Simulation summary

## bare W(110) versus methylated amorphous SiO2 (a model of SiOCH), with 2.8 Si-CH3 and 1.4 OH per nm², initial uptake of tetrakis(dimethylamido)hafnium after the inhibitor acetic acid (100 Pa; a layer with a one-molecule gap in each cell wherever it stays, which leaves SiOCH with none), precursor at 10 Pa
transition-state theory on optB88-vdW//r2SCAN+rVV10 (no better than guessing on published processes) results
remark: r2SCAN+rVV10 missed its lab check on sticking probabilities; first steps on ideal surfaces, not a film's selectivity; one patch of a glass that a learned potential made; the slab may have a lower form; this approach missed its lab check on selectivity; uptake on SiOCH may be too high; uptake on W(110) is rough
lg of the substrate-to-substrate uptake rate ratio, W(110) divided by SiOCH, T = 150 °C: -28.1
lg of the substrate-to-substrate uptake rate ratio, W(110) divided by SiOCH, T = 250 °C: -24.8
lg of the substrate-to-substrate uptake rate ratio, W(110) divided by SiOCH, T = 350 °C: -22.5